Computed values

1. AuAl2 (space group Fm-3m): PBEsol on rescaled r²SCAN geometries (remark: not checked against measurements) bulk ballistic conductance per unit area along [011] at room temperature 0.717 ×10¹⁵ S/m²